Calculated properties

| Formula | Space group | Functional | Bulk modulus [GPa] |
|---|---|---|---|
| La2NbCrGe6 | P-3m1 | DFT (PBEsol) | 105 |
| orthorhombic Ir₃RuSi₈ | No. 65 | MACE-MPA-0 (machine-learned potential) | 183 |
| orthorhombic ordered WGe₀.₅Si₁.₅ | No. 38 | PET-OMAD-S (machine-learned potential) | 208 |
| LiMg7 | Im-3m | DFT (PBE) | 32 |